graphite(0001), one impact of a neutral 14 eV Ar atom, incident at 60° from the normal, on a line that passes 1.74 Å from C at the top and 1.03 Å from C at the top, slab at 0 K by r2SCAN molecular dynamics (remark: one trajectory, not a mean) => depth of the lowest point of the Ar trajectory below the topmost target atom (negative above it) -1.91 Å, minimum over time of the distance from the projectile to the nearest C atom 2.19 Å, energy of the most energetic C recoil in the target 0.74 eV